* InGaSeTe [Pbcm]: DFT (LDA) (remark: doubtful: it includes the strain energy of another functional's geometry) E − E(Ima2 ordering) 0.732 meV per atom
* TlGaTeSe [Ama2]: DFT (r2SCAN) (remark: doubtful: it includes the strain energy of another functional's geometry) E − E(Ima2 ordering) -1.152 meV per atom
* ZrWC [Fmmm]: r2SCAN+rVV10 (remark: doubtful: it includes the strain energy of another functional's geometry) E − E(Ima2 ordering) -13.81 meV per atom